First-principles data

PBEsol run on K2GeCl6 [I4/m] finished: low-frequency dielectric constant = 8
PBEsol run on BeCdSe2 [Cm], -1.5% biaxial strain in the (010) plane finished: low-frequency dielectric constant = 10
PBEsol run on Ag2ZnI4 [P-42m] finished: low-frequency dielectric constant = 7
PBEsol run on NbSbP2O10 [P4mm] finished: low-frequency dielectric constant = 12
PBEsol run on Sr2AlAsO6 [Fm-3m], +2% axial strain in the [111] direction (remark: doubtful) finished: low-frequency dielectric constant = 19
r2SCAN run on CsRbAu2Cl2F4 [Cm] finished: low-frequency dielectric constant = 5
r2SCAN run on La3LuN2Se2F2 [Cm] finished: low-frequency dielectric constant = 18
r2SCAN run on Ba3MoO6 [C2/m] finished: low-frequency dielectric constant = 36
PBEsol run on KGaSnS4 [I-4], ε_biax = -0.75% in the (001) plane finished: low-frequency dielectric constant = 8
r2SCAN run on LaSeO3F [P-1] finished: low-frequency dielectric constant = 9
r2SCAN run on Cs2Rb2Au2AsP [Pm] (remark: doubtful) finished: low-frequency dielectric constant = 13
r2SCAN run on Be2Cd2Se3S [Cm] finished: low-frequency dielectric constant = 9
r2SCAN run on SrPbF6 [R-3], +6.75% shear strain between [1-100] and [11-20] (remark: doubtful: the cells may differ in a second way, such as a distortion that only some of them made, so their differences needn't come from the stated change) finished: low-frequency dielectric constant = 5
r2SCAN run on Ra4AsP3H4 [R3m] (remark: doubtful) finished: low-frequency dielectric constant = 14
PBEsol run on CsGaSe2 [C2/c] finished: low-frequency dielectric constant = 9
PBEsol run on BeZnTe2 [P-4m2], +1.5% uniaxial strain along [001] finished: low-frequency dielectric constant = 10
PBEsol run on Al4GeO8 [C2/m], +1% axial strain in the [100] direction finished: low-frequency dielectric constant = 9
r2SCAN run on CsNa2SbSeS3 [Cm] finished: low-frequency dielectric constant = 7
r2SCAN run on ordered Cs0.8K0.2H [R-3m] finished: low-frequency dielectric constant = 9
PBEsol run on GaNbO4 [I-4], +2% axial strain in the [110] direction finished: low-frequency dielectric constant = 4
PBEsol run on ZnSiO3 [R-3c] finished: low-frequency dielectric constant = 29
PBEsol run on Pb4CdSTe4 [R3m] (remark: doubtful) finished: low-frequency dielectric constant = 128
PBEsol run on LuSbO4 [P2/c] finished: low-frequency dielectric constant = 16
r2SCAN run on Li2O [Pnma], under biaxial strain of +2.4% in the (001) plane, other dimensions fixed finished: low-frequency dielectric constant = 17 [experiment: unstrained Li2O (Fm-3m): static permittivity 8.8 (polycrystal, 298 K)]
r2SCAN run on zinc-blende GaN, ε_biax = -1.2% in the (110) plane finished: low-frequency dielectric constant = 10 [experiment: unstrained GaN (zincblende, F-43m): static permittivity 9.4 (300 K)]
r2SCAN run on LuMgNO [P4/mmm], ε_biax = +1% in the (110) plane (remark: doubtful) finished: low-frequency dielectric constant = 51
r2SCAN run on YOBr [P4/nmm] finished: low-frequency dielectric constant = 13
PBEsol run on wolframite-type ScTaO4, -2% axial strain in the [100] direction finished: low-frequency dielectric constant = 24
r2SCAN+D3(BJ)-ATM run on ZnCdSSe [Cm] finished: low-frequency dielectric constant = 9
PBEsol run on YScInN3 [Imm2] finished: low-frequency dielectric constant = 53
r2SCAN run on KTaF6 [R-3] finished: low-frequency dielectric constant = 3
PBEsol run on MgP2 [Pna2_1] finished: low-frequency dielectric constant = 10